Simulation summary

When OH⁻-mediated Si–Ge bond scission in the SiGe model cluster SiH2(GeH3)-GeH3 in water (associative pathway, 4 additional explicit waters, etchant concentration 1 mol/L) is calculated with r2SCAN-D4/SMD//B3LYP-D4 (remark: this method missed its lab check; ωB97M-V's barriers for Ge and SiGe are far above those from measured etch rates), the Gibbs energy barrier at 25 °C (largest rise from the reactants or any minimum reached first) is 52.9 kJ/mol and the log10 of the Eyring rate per bond in s⁻¹ (25 °C, 1 mol/L of etchant) is 3.5. We ran ωB97M-V/C-PCM//B3LYP-D4 on the aqueous oxidation of the Ge-Ge bond of Ge(GeH3)(SiH3)(OH)-GeH3 (a cluster model of SiGe) by H2O2 (3 further explicit waters, etchant at 1 mol/L, an alternative to the lowest path found, multistep oxidation) (remark: this method missed its lab check; ωB97M-V's barriers for Ge and SiGe are far above those from measured etch rates) and found that its Gibbs energy barrier at 25 °C (largest rise from the reactants or any minimum reached first) is 155.3 kJ/mol. We ran ωB97M-V/SMD//B3LYP-D4 on Ga–As bond oxidation in Ga(OH)2(H2O)-AsH2 (GaAs cluster model) by aqueous H2O2 (2 further explicit waters, etchant at 1 mol/L, a second alternative to the lowest path found, multistep oxidation) (remark: this method missed its lab check; probably too high, as this functional overestimates saddles with a long O-O bond; the metal has fewer neighbors than in many solids, so may react far more easily than its film; the metal may hold too few waters; ωB97M-V's barriers on metals are below measured ones) and found that its Gibbs energy barrier at 25 °C (largest rise from the reactants or any minimum reached first) is 118.5 kJ/mol. When Si–O bond cleavage in SiF3-OHf(OH)3 (hafnium silicate cluster model) by HF2⁻ in aqueous solution (extra explicit waters: 3, etchant: 1 M, mechanism: associative, path: alternative to the lowest found) is calculated with ωB97M-V/SMD//B3LYP-D4 (remark: this method missed its lab check; the metal has fewer neighbors than in many solids, so may react far more easily than its film; the metal may hold too few waters; forms with a further bridge, which can be much lower, were left out), the Gibbs energy barrier at 25 °C (largest rise from the reactants or any minimum reached first) is 59.3 kJ/mol. We ran PBE0-D3(BJ)/SMD//B3LYP-D4 on acid hydrolysis of the Ge–O bond in Ge(OH)3-OSiH3 (a cluster model of SiGe oxide) with aqueous H3O⁺ (extra explicit waters: 6, etchant: 1 M, mechanism: associative, path: alternative to the lowest found) (remark: this method missed its lab check; probably too high, as the hydronium must stay beside the bond) and found that its Gibbs energy barrier at 25 °C (largest rise from the reactants or any minimum reached first) is 49.1 kJ/mol. We ran LC-ωPBE-D3(BJ)/SMD//B3LYP-D4 on the aqueous cleavage of the Si-P bond of SiF3-PH2 (a cluster model of phosphorus-doped silicon) by F⁻ (associative pathway, 3 additional explicit waters, etchant concentration 1 mol/L) (remark: this method missed its lab check) and found that its Gibbs energy barrier at 25 °C (largest rise from the reactants or any minimum reached first) is 52.1 kJ/mol and its log10 of the Eyring rate per bond in s⁻¹ (25 °C, 1 mol/L of etchant) is 3.7. When the aqueous etching reaction in which HF acts with H3PO4 to split the Si–N bond of Si(NH2)2(OH)-N(SiH3)2 (a model cluster for Si3N4) (associative mechanism, 3 additional explicit waters, preformed etchant complex at 1 mol/L) is calculated with PBE0-D3(BJ)/SMD//B3LYP-D4 (remark: this method missed its lab check; probably overstates the barrier, as another protonated group would leave first; ωB97M-V's Si-N barriers are far below those from measured etch rates), the Gibbs energy barrier at 25 °C (largest rise from the reactants or any minimum reached first) is 47.9 kJ/mol and the log10 of the Eyring rate per bond in s⁻¹ (25 °C, 1 mol/L of preassociated etchant) is 4.4. We ran r2SCAN-D4/SMD//B3LYP-D4 on Si(GeH3)(OH)2–GeH3 + H2O (aqueous Si–Ge cleavage, SiGe cluster model) (microsolvated by 2 additional waters, in pure water, direct adduct-free channel, not the lowest channel located) (remark: this method missed its lab check; ωB97M-V's barriers for Ge and SiGe are far above those from measured etch rates) and found that its Gibbs energy barrier at 25 °C (largest rise from the reactants or any minimum reached first) is 79.0 kJ/mol. We ran r2SCAN-D4/SMD//B3LYP-D4 on the aqueous cleavage of the Si-O bond of Si(OH)-O at a corner of the cage Si4O6, whose other corners bear H (a cluster model of SiO2) by H3PO4 (3 further explicit waters, etchant at 1 mol/L, associative path) (remark: this method missed its lab check) and found that its Gibbs energy barrier at 25 °C (largest rise from the reactants or any minimum reached first) is 43.2 kJ/mol and its log10 of the Eyring rate per bond in s⁻¹ (25 °C, 1 mol/L of etchant) is 5.2. We ran ωB97M-V/C-PCM//B3LYP-D4 on the aqueous cleavage of the Si-Ge bond of SiH(GeH3)(OH)-GeH3 (a cluster model of SiGe) by HF with H3O⁺ (3 further explicit waters, etchant at 1 mol/L, its parts already together, an alternative to the lowest path found, associative path) (remark: this method missed its lab check; ωB97M-V's barriers for Ge and SiGe are far above those from measured etch rates) and found that its Gibbs energy barrier at 25 °C (largest rise from the reactants or any minimum reached first) is 125.4 kJ/mol. When the aqueous cleavage of the Si-H bond of Si-H on the dimer of a nine-atom cage cut from Si(100) and capped with H (a cluster model of silicon) by F⁻ with NH4⁺ (associative mechanism, 3 additional explicit waters, preformed etchant complex at 1 mol/L) is calculated with LC-ωPBE-D3(BJ)/SMD//B3LYP-D4 (remark: this method missed its lab check), the Gibbs energy barrier at 25 °C (largest rise from the reactants or any minimum reached first) is 126.4 kJ/mol and the log10 of the Eyring rate per bond in s⁻¹ (25 °C, 1 mol/L of preassociated etchant) is -9.3. When H3PO4-promoted Si–N hydrolysis of the silicon nitride model cluster SiF3-NHSi(NH2)3 in water (associative pathway, 3 additional explicit waters, etchant concentration 1 mol/L) is calculated with ωB97M-V/SMD//B3LYP-D4 (remark: this method missed its lab check; ωB97M-V's Si-N barriers are far below those from measured etch rates), the Gibbs energy barrier at 25 °C (largest rise from the reactants or any minimum reached first) is 20.9 kJ/mol and the log10 of the Eyring rate per bond in s⁻¹ (25 °C, 1 mol/L of etchant) is 9.1. We ran r2SCAN-D4/SMD//B3LYP-D4 on the aqueous cleavage of the Si-N bond of Si(OSi(OH)3)(OH)2-NHSiH3 (a cluster model of nitride with silica on it) by HO2⁻ (keeping its O-O bond) (3 further explicit waters, etchant at 1 mol/L, associative path) (remark: this method missed its lab check; ωB97M-V's Si-N barriers are far below those from measured etch rates) and found that its Gibbs energy barrier at 25 °C (largest rise from the reactants or any minimum reached first) is 37.2 kJ/mol and its log10 of the Eyring rate per bond in s⁻¹ (25 °C, 1 mol/L of etchant) is 6.3. We ran LC-ωPBE-D3(BJ)/SMD//B3LYP-D4 on F⁻ attack on SiH2(OH)-H in water with cleavage of the Si–H bond (extra explicit waters: 3, etchant: 1 M, mechanism: associative, path: alternative to the lowest found) (remark: this method missed its lab check) and found that its Gibbs energy barrier at 25 °C (largest rise from the reactants or any minimum reached first) is 93.6 kJ/mol. When the aqueous cleavage of the Sn-O bond of Sn(OH)3-OIn(OH)2(H2O) (a cluster model of an oxide of In, Ga, Zn or Sn, such as IGZO or ITO) by H2O2 (keeping its O-O bond) (3 further explicit waters, etchant at 1 mol/L, a path on which the metal first binds the new group) is calculated with r2SCAN-D4/SMD//B3LYP-D4 (remark: this method missed its lab check; the metal has fewer neighbors than in many solids, so may react far more easily than its film; the metal may hold too few waters; ωB97M-V's barriers on metals are below measured ones; forms with a further bridge, which can be much lower, were left out), the Gibbs energy barrier at 25 °C (largest rise from the reactants or any minimum reached first) is 51.0 kJ/mol and the log10 of the Eyring rate per bond in s⁻¹ (25 °C, 1 mol/L of etchant) is 3.9. When Si-Si scission of Si(OH)3-SiH2BH3⁻ by HF2⁻, aqueous phase, B:Si cluster model (associative pathway, 3 additional explicit waters, etchant concentration 1 mol/L) is calculated with ωB97M-V/C-PCM//B3LYP-D4 (remark: this method missed its lab check; continuum solvation is poor at so high a charge), the Gibbs energy barrier at 25 °C (largest rise from the reactants or any minimum reached first) is 121.9 kJ/mol and the log10 of the Eyring rate per bond in s⁻¹ (25 °C, 1 mol/L of etchant) is -8.6.